With r2SCAN, we obtain for AgMgF5 (P21/m) a volume of 14.4 Å^3/atom.
Calculations on Fe3O3N (Ima2) with r2SCAN yield an E_form of -1.21 eV/atom.
With HSE06, we obtain for Tl3OI (R-3) a theoretical Eg of 1.24 eV.
With r2SCAN+rVV10, we obtain for KLaF4 (I41/amd) a theoretical minimum direct band gap of 7.31 eV.